Calculated properties

With MACE-MPA-0 (machine-learned potential), we obtain for Hg2SSe [Cm] (remark: without LO-TO splitting) a top optical phonon of 244 cm-1. With DFT-PBEsol, we obtain for GeSiO4 [Cmmm] (on the lattice of SnSiO4) (remark: without LO-TO splitting) a top optical phonon of 710 cm-1. With DFT-r2SCAN, we obtain for ZnCd$_{2}$Te$_{3}$ [Imm2] (remark: without LO-TO splitting) a top optical phonon of 171 cm-1. With DFT-r2SCAN, we obtain for GaInCu$_{2}$O$_{4}$ [C2/m] (remark: without LO-TO splitting) a top optical phonon of 697 cm-1.